Simulation summary

* amorphous InGaZnO4, O atom (neighbours Ga at 1.87 Å (which has 4 O), Ga at 1.93 Å (4 O), Ga at 1.93 Å (4 O)), defect-free, quenched sample 3, 1 eV broadening, energy scale calibrated to ZnO's measured peak: r2SCAN with half a core hole (remark: such values missed their lab check; a learned potential made the glass) oxygen K-edge photoabsorption onset (defined by σ reaching 0.25 Mb) 533.05 eV, E<sub>centroid</sub> (O K-edge XAS, 528–548 eV) 539.14 eV, location of the 1st of 3 maxima in the O K-edge absorption cross-section 535.5 eV, O K-edge NEXAFS peak energy (2nd peak out of 3) 540.7 eV, O K-edge photoabsorption peak location (no. 3 of 3) 544.9 eV